Calculated properties

| crystal | symmetry | theory | result |
|---|---|---|---|
| LiNaGe₄O₉ | Pca2₁ | r²SCAN | elastic constant C11 144 GPa; elastic constant C12 63.1 GPa; elastic constant C13 66.1 GPa; elastic constant C22 190 GPa; elastic constant C23 68.4 GPa; elastic constant C33 158 GPa |
| Ga₂BaSb₂ | Pnma | r2SCAN+rVV10 | elastic constant C11 69.3 GPa; elastic constant C12 21.4 GPa; elastic constant C13 19.9 GPa; elastic constant C22 90.6 GPa; elastic constant C23 39.3 GPa; elastic constant C33 73.9 GPa |
| AgSr₂F₈ | Immm | r²SCAN | elastic constant C44 50.7 GPa; elastic constant C55 26.6 GPa; elastic constant C66 23.4 GPa |
| VTaTe₃ | C2/m | r2SCAN+rVV10 | elastic constant C46 0.9 GPa |
| Ni15O28 | P1 | r2SCAN+U | elastic constant C45 -53.2 GPa; elastic constant C46 -3.9 GPa; elastic constant C56 -1.6 GPa |
| Na(N2H4)2(BH4) | Cc | r²SCAN | elastic constant C46 -1.4 GPa |
| CoNi | P-6m2 | r²SCAN | elastic constant C11 380 GPa; elastic constant C12 182 GPa; elastic constant C13 125 GPa; elastic constant C33 409 GPa; elastic constant C44 84.8 GPa |
| CrBiTeO₆ | P-31c | r2SCAN+U | elastic constant C11 282 GPa; elastic constant C12 125 GPa; elastic constant C13 102 GPa; elastic constant C33 182 GPa; elastic constant C44 77.4 GPa; elastic constant C15 21.5 GPa |